Simulation summary

Formula  Symmetry  Method  Computed band gap [eV]
MgHg2Se3  Imm2  r2SCAN+rVV10  0.5